Calculated properties

| Compound | System | Theory | Remark | NQCC C_Q for ¹⁷O [MHz] |
|---|---|---|---|---|
| amorphous InGaZnO4 of low density (5.24 g/cm³) | O atom (bonded to 2 Ga and 1 Zn at 1.87 to 1.97 Å), defect-free, quenched sample 1 | r2SCAN with semicore states | such values missed their lab check; a learned potential made the glass | 3.91 |